{"formula": "(Ba, W) co-doped monoclinic Hf0.5Zr0.5O2 (P21/c) with 6.25% Ba and 6.25% W on the cation sites", "case": "no applied stress, one SQS realization with cell contents Hf14Zr14Ba2W2O64", "xc": "r2SCAN+rVV10", "monoclinic cell angle [°]": 97.2, "V per cation [Å³]": 36.13}
{"formula": "Tb-doped monoclinic Hf0.5Zr0.5O2 (P21/c) with Tb on 6.25% of cation sites and charge-compensating vacancies on 1.56% of O sites", "case": "no applied stress, one SQS realization with cell contents Hf15Zr15Tb2O63", "xc": "r2SCAN+rVV10", "monoclinic cell angle [°]": 99.2, "V per cation [Å³]": 35.20}